Calculated properties

| crystal | symmetry | theory | ΔHf [eV per atom] |
|---|---|---|---|
| BaAuZnGe₂ | #107 | GGA-PBEsol | -0.47 |